First-principles data

[r²SCAN] Mg8Pd2Zn (space group C2/m): mean Bader basin volume (Mg) = 8.0 Å³, mean Bader basin volume (Pd) = 50.2 Å³, mean Bader basin volume (Zn) = 45.4 Å³
[r²SCAN+rVV10] Cs4GeBr6 (space group R-3c): energy above hull = 18 meV/atom, cohesive energy = 3.13 eV/atom, density = 4.07 g/cm³
[r²SCAN] ErH3 (space group Fm-3m): absorption of a small sphere in water (400 to 700 nm) = 13 μm²/μm³, absorption of a small sphere in water (700 to 1350 nm) = 3.8 μm²/μm³
[r²SCAN] CaPdPb (space group P6̄2m): reflectance (450 nm) = 49 %, reflectance (550 nm) = 61 %, reflectance (633 nm) = 54 %, reflectance (650 nm) = 52 %